First-principles data

* Ni2 Si3 (No. 139): PET-OMat-S (machine-learned potential) formation enthalpy -0.1 eV atom⁻¹
* Cs2Mg3SiAs4 (C222): r²SCAN formation enthalpy -0.7 eV atom⁻¹
* AgCu2VSe4 (P-42m): PBEsol formation enthalpy -0.4 eV atom⁻¹
* Al4 As1 P2 Sb1 (No. 111): r²SCAN formation enthalpy -0.5 eV atom⁻¹
* Co2 Ge1 Sn2 (No. 164): SevenNet-0 (machine-learned potential) (remark: doubtful: it relaxed to a cell whose proportions differ from the given one's by over 8%) formation enthalpy -0.1 eV atom⁻¹
* Fe1 Hf4 Ni1 (No. 123): PBEsol formation enthalpy -0.2 eV atom⁻¹
* Mo1 Te4 W1 (No. 160): r²SCAN (remark: doubtful: it includes the strain energy of another functional's geometry) formation enthalpy -0.2 eV atom⁻¹
* I1 O4 Sc2 Tm1 (No. 123): PBEsol formation enthalpy -3.1 eV atom⁻¹